1. Ta2Mo2SSe7 (space group P3m1), neutral Mo vacancy (site 1 of 2), 36-atom cell: r2SCAN+D3(BJ) near-Fermi-level density of states (DOS, window half-width ≈ 0.4 eV) 0.584 states/eV per atom
2. CuAu-ordered InAlAs2 (space group P-4m2), neutral As-on-Al antisite, under +2% of biaxial strain in the (001) plane, 32-atom cell, from the pure elements: PBE+D3 (remark: doubtful: it includes the strain energy of another functional's geometry) formation enthalpy 1.83 eV
3. PtPdGeSi(010) surface (space group Pmc2$_1$), thickness t = 18.3 Å: PW91 (remark: doubtful: it includes the strain energy of another functional's geometry) surface formation energy 1.39 J m-2
4. L12 PdAu$_3$ (space group Pm$\bar{3}$m): WC cell volume per atom 16.7 Å^3/atom
5. delafossite CuRhO2 (space group R-3m): MACE-MPA-0+D3(BJ) (machine-learned potential) formation enthalpy -0.68 eV/atom
6. ZrSnS$_4$ (space group P2/m): optB88-vdW (remark: doubtful: it includes the strain energy of another functional's geometry) formation enthalpy -1.16 eV/atom
7. B2 FeRh (space group Pm-3m): LDA net magnetic moment μ 2.06 μB per atom [observed: saturation moment per atom 1.85 μB (CsCl-type, polycrystal, 52.0 at.% Rh; high-temperature ferromagnetic phase, extrapolated to 0 K, magnetization)]
8. rock salt hafnium nitride(001) surface (space group Fm$\bar{3}$m), thickness t = 9.0 Å: r²SCAN calculated VBM–CBM gap 0.00 eV [observed: bulk HfN (Fm-3m): band gap 0 eV (a metal, no gap)]
9. ordered In$_{0.4}$Al$_{0.6}$P$_{0.6}$As$_{0.4}$(11$\bar{2}$0) surface (space group R3m), thickness t = 6.1 Å: revPBE+D3(BJ) electron affinity 4.67 eV
10. KLaTi$_2$O$_6$ (space group I$\bar{4}$2m): MS2 calculated VBM–CBM gap 2.31 eV
11. TiMoN$_2$ (space group P$\bar{3}$m1): PBEsol lattice constant a 2.833 Å, length of lattice vector c 5.531 Å, ρ 7.421 g/cm³, mean NN distance 2.128 Å, shortest interatomic distance d$_{min}$ 2.114 Å
12. LiAgCl$_2$(11$\bar{2}$0) surface (space group R3m), thickness t = 8.0 Å: r²SCAN ionization energy 6.78 eV
13. tetradymite (Bi$_2$Te$_2$S): LDA (VWN) (remark: doubtful: the gap is so narrow that the bands may be inverted) m$_h$* (harmonic average over directions) 0.138 m0
14. K$_5$Ba$_2$Sb$_3$ (space group I4/mmm): PBEsol (remark: doubtful) m$_h$* (harmonic average over directions) 0.551 m0
15. ordered W$_{0.5}$Mo$_{0.5}$(010) surface (space group Imma), thickness t = 4.4 Å: PBE (remark: doubtful: it includes the strain energy of another functional's geometry) surface formation energy 2.92 J m-2
16. PbSnSTe (space group R3m), (11-20) surface, 4.4 Å film: HSE06@PBE ionization energy 5.08 eV